Calculated properties

[r2SCAN] CaPtH₆ (F4̄3m, No. 216): energy of formation = -0.48 eV/atom
[r2SCAN] YRh₂PdPt₄Al₄ (I4/mmm, No. 139): energy of formation = -1.14 eV/atom
[r2SCAN] ordered In₀.₅Ga₀.₅O (Amm2, No. 38): energy of formation = -1.65 eV/atom
[r2SCAN+U] Ni₅GeO₄(BO₃)₂ (Pnma, No. 62): energy of formation = -1.80 eV/atom
[r2SCAN] CdI2-type NiO₂: energy of formation = -0.88 eV/atom
[r2SCAN] NiAlGe (F-43m), no spin: energy of formation = -0.42 eV/atom
[r2SCAN+rVV10] GeSi₂Te₅ (P1̄, No. 2): energy of formation = -0.05 eV/atom
[r2SCAN+rVV10] ZnPt₃S₄ (P4̄3n, No. 218): energy of formation = -0.61 eV/atom
[r2SCAN] AuF (C2/m): energy of formation = -0.67 eV/atom
[r2SCAN] Ba₃ZrO₅ (P4̄n2, No. 118): energy of formation = -3.23 eV/atom
[r2SCAN] CuZn₂O₃ (Imm2, No. 44): energy of formation = -1.21 eV/atom
[r2SCAN] VNiSb (I4/mmm, No. 139): energy of formation = -0.25 eV/atom
[r2SCAN+rVV10] ScAl₄Bi₄ (P4/mmm, No. 123): energy of formation = 0.06 eV/atom
[r2SCAN+rVV10] Ag₂CuSeO₄ (P1̄, No. 2): energy of formation = -0.61 eV/atom
[r2SCAN] W₂N₃ (P6₃/mcm, No. 193): energy of formation = -0.57 eV/atom
[r2SCAN] Mn₃FeGe₃ (P2, No. 3): energy of formation = -0.10 eV/atom
[r2SCAN] YFeN₂ (Pnma, No. 62): energy of formation = -1.05 eV/atom
[r2SCAN] YFeGe (Cmcm): energy of formation = -0.44 eV/atom
[r2SCAN] LaNiB (Cmce): energy of formation = -0.41 eV/atom
[r2SCAN] BaAlO₂(O₂) (P1, No. 1): energy of formation = -2.42 eV/atom
[r2SCAN] Ba₂LaTi₃H₃O₆ (P6₃/mmc, No. 194): energy of formation = -2.47 eV/atom
[r2SCAN] GdZn₃O₄ (P2₁/m, No. 11): energy of formation = -2.11 eV/atom
[r2SCANh] CuCdO2 (C2/m): energy of formation = -0.98 eV/atom
[r2SCAN+U] CuSiO₃ (Pmc2₁, No. 26): energy of formation = -2.15 eV/atom
[r2SCAN] Y₃NiHfN₅ (Cm, No. 8): energy of formation = -1.62 eV/atom
[HSE06] CaCuCoF₇ (C2/c, No. 15): energy of formation = -2.63 eV/atom
[r2SCAN] TiMo2Mn2Ru4Zn2Sb (I4/mmm): energy of formation = -0.16 eV/atom
[r2SCAN] Ti₂MoFe₆ (P6₃/mmc, No. 194): energy of formation = -0.08 eV/atom
[r2SCAN] TiNbN₂ (R3̄m, No. 166): energy of formation = -1.54 eV/atom
[r2SCAN+rVV10] Y2IrSe5 (Cm), no spin: energy of formation = -1.35 eV/atom
[HSEsol] BaS₂ (Cmce, No. 64): energy of formation = -1.57 eV/atom
[r2SCANh] BaHfSe₃ (Pnma, No. 62): energy of formation = -1.95 eV/atom